Calculated properties

| Compound | System | Theory | Remark | Result |
|---|---|---|---|---|
| Si-I | Si_i–In_Si, charge state +1 | DFT (r2SCAN) | such values missed their lab check; one k-point can split like atoms by about 0.3 eV; the frozen core may make Si's shifts 10 to 20% too large | defect-induced change in the 2p binding energy of one silicon atom 1.2 Å from the center of the defect (initial-state model, relative to the perfect crystal) 1.22 eV; Si 2p core-electron binding energy shift ΔCEBE referenced to defect-free bulk (initial-state model, mean of 3 atoms at a distance of 2.3 Å from the defect centre) 0.50 eV; Si 2p core-electron binding energy shift ΔCEBE referenced to defect-free bulk (initial-state model, mean of 3 atoms at a distance of 3.4 Å from the defect centre) 0.56 eV; defect-induced change in the 2p binding energy of one silicon atom 3.7 Å from the center of the defect (initial-state model, relative to the perfect crystal) 0.22 eV; Si 2p binding energy shift from the defect-free crystal in the initial-state approximation, for one atom 3.9 Å from the defect centre (lower value of 2 site types at this distance) 0.35 eV; initial-state Si 2p core-level binding energy shift relative to the pristine crystal, averaged over 3 atoms at 3.9 Å from the defect center (higher value of 2 inequivalent site types at that distance) 0.46 eV |
| alpha-quartz SiO2 | Sn_Si–Mg_Si, charge state -2 | DFT (r2SCAN) | such values missed their lab check | defect-induced change in the 2p binding energy of one silicon atom 4.7 Å from the center of the defect (initial-state model, relative to the perfect crystal) -1.46 eV; defect-induced change in the 1s binding energy of one oxygen atom 4.9 Å from the center of the defect (initial-state model, relative to the perfect crystal) -1.31 eV |